First-principles data

With PET-MAD-S 1.6 (machine-learned potential), we obtain for monoclinic Bi2Zn3S2Cl8 (space group No. 12) a volume of 24.2 Å³ per atom.